Computed values

With r2SCAN, we obtain for neutral Va(P) (6-fold site) in α-WP2 (supercell of 36 atoms) an average DOS within approximately ±0.4 eV of the Fermi level of 0.391 states/eV per atom.
Calculations on neutral Va(In) (site 3 of 3) in cubic Au4In7Bi (P-43m, No. 215) (supercell of 24 atoms) with PBEsol yield an average DOS within approximately ±0.4 eV of the Fermi level of 0.354 states/eV per atom.